Calculated properties

p(2×1)-O/Mo(110) (0.5 ML, threefold hollow), surface Mo atom (bonded to H, O and 10 Mo; 1.1 Å below the adsorbate-free surface's top heavy atom) beside reacted HF (split into F (on Mo) and H (on Mo)), surface coverage 0.89 nm⁻² / RPBE ΔSCF on r2SCAN+rVV10 geometries (remark: its lab check passed, but had no case like this; other products may be lower) / binding energy of the Mo 3d5/2 photoemission line (zero at the Fermi level, calibrated using one measured line): 228.07 eV / ΔBE(Mo 3d5/2) vs. the substrate peak: 0.18 eV